Calculated properties

La2In3Sn3 (space group Pmmm), (112) surface by DFT-r2SCAN → surface energy γ 0.60 J m⁻²